First-principles data

Co2Ge8NiPt (space group C2/m, #12) ((001) biaxial strain, ε = +1.6%) was studied in DFT-r2SCAN, where its electronic density of states near the Fermi level (within about 0.4 eV) equals 0.303 states/eV per atom, its strain energy equals 4.080 meV/atom and its direction-averaged in-plane stress σip (positive for tension) equals 2.651 GPa.
MnN2Sn (space group C2/m, #12) ((010) biaxial strain, ε = +1.6%) was studied in MACE-MPA-0 (machine-learned potential), where its V/N equals 12.2 Å³/atom.
AlFeLa2O6 (space group R-3, #148) was studied in DFT-HSE06 (remark: not the ground state), where its net magnetization equals 0.50 Bohr magnetons per atom.
Within PET-OMAD-S (machine-learned potential), AlInN2 (space group P3m1, #156) is found to have a V/N of 12.1 Å³/atom.
NbO6Ta2 (space group P-3m1, #164) was studied in MACE-MPA-0 (machine-learned potential) (remark: doubtful: it relaxed to a cell whose proportions differ from the given one's by over 8%), where its incompressibility equals 297 GPa.
CrMoSi2 (space group P2_1, #4) was studied in DFT-PBE, where its calculated band gap Eg equals 0.00 eV.
Ba2InSe5Y (space group Cmc2_1, #36) was studied in DFT (LDA), where its me* equals 0.19 mₑ.
boron nitride (space group Fmm2, #42) ((010) biaxial strain, ε = -3.6%) was studied in GFN1-xTB (tight binding), where its frequency of the lowest Γ-point optical mode (negative values denote imaginary frequencies) equals 571.9 cm-1.